C_O–La_Zr in ordered Hf₀.₅Zr₀.₅O₂ [Pc, monoclinic] (an ordered alloy) was studied in DFT-HSE06 (remark: the host may rearrange around C_O–La_Zr(+3); the host may rearrange around C_O(+4)), where its E_b (Fermi level in the middle of the gap, energy cost of separating the pair) equals 0.98 eV.
the SnSe₅(100) surface [C2/m, monoclinic] (top layer 2 Se, then SnSe) was studied in r²SCAN+rVV10, where its energy per unit area to cleave the crystal equals 20.4 meV/Å^2 and its mean in-plane tensile surface stress equals 0.1 N/m.
Within DFT-HSE06, the AgCd₂AlSe₄(110) surface [I-42m, tetragonal] (top layer Se, then 2 Cd, from the bulk band edges) is found to have an EA of 4.49 eV.
A neutral La vacancy in La4Cu6MnS10 [P-1] (site 2i at 0.22 0.43 0.67, La-rich) was studied in DFT-r2SCAN, where its formation energy before relaxation equals 7.92 eV.
Within DFT-r2SCAN, the Sc₅Bi₃S(11-22) surface [P6₃/mcm, hexagonal] (top layer Bi, then 2 Sc) is found to have a Sc magnetic moment (topmost sites, within atomic spheres) of 0.38 μB.
Within DFT-r2SCAN, a configurationally random alloy of CuAlₓIn₁₋ₓS₂ (x = 0.125) [I-42d, tetragonal] is found to have an atomic volume of 20.8 Å³ per atom.
A configurationally random alloy of ScVₓAs₁₋ₓO₄ (x = 0.75) [I4₁/amd, tetragonal] was studied in DFT-HSE06, where its calculated electronic band gap equals 4.43 eV.
Within r²SCAN with HSE06 band edges, the N_Ga defect in GaAl₂N₃ [Cc, monoclinic] is found to have a (+2/+1) level relative to the valence band maximum of 1.14 eV, a (+2/+1) level's depth below the conduction band minimum of 3.43 eV, a (+1/0) level relative to the valence band maximum of 2.17 eV, a (+1/0) level's depth below the conduction band minimum of 2.39 eV, a (0/−1) level relative to the valence band maximum of 2.53 eV and a (0/−1) level's depth below the conduction band minimum of 2.04 eV.
the Ba₄SrSn₅O₁₅(100) surface [P4/mmm, tetragonal] (top layer Ba₄SrO₅, then Sn₅O₁₀, from the bulk band edges) was studied in DFT-r2SCAN, where its EA equals 2.48 eV.
Within r²SCAN+rVV10, a self-trapped hole in BaAu2SnS4 [C2221] (remark: no self-trapped carrier was found) is found to have a self-trapping energy of 0.00 eV.
Within r²SCAN with HSE06 band edges, the Oᵢ defect in Ti₃O₃N₂ [Cmcm, orthorhombic] (remark: further charges may be stable) is found to have a no. of unpaired electrons for defect charge +4 of 0.00, a no. of unpaired electrons for defect charge +2 of 2, a no. of unpaired electrons for defect charge 0 of 0.00 and a no. of unpaired electrons for defect charge -2 of 0.00.
La_Hf–Liᵢ in m-hafnium dioxide was studied in DFT-HSE06 (remark: the host may rearrange around La_Hf(+2)), where its E_b (Fermi level at the host's own trapped hole's level, energy cost of separating the pair) equals -0.04 eV.